compound	space group	case	experimental value	functional	result
CuAu-ordered GaP0.5As0.5	P-4m2, No. 115	-	GaP0.5As0.5 (alloy, F-43m): smallest direct gap = 2.04 eV (polycrystal, 1e+17 carriers per cm³, 300 K, electroreflectance)	HSE06@PBE	computed minimum vertical band gap 2.047 eV
tetragonal GaAl2PAs2	I-4m2, No. 119	(001) in-plane biaxial strain of +3%, no out-of-plane cell relaxation	-	PBE+D3(BJ)	frequency of the lowest Γ-point optical mode (negative values denote imaginary frequencies) 83.96 cm^-1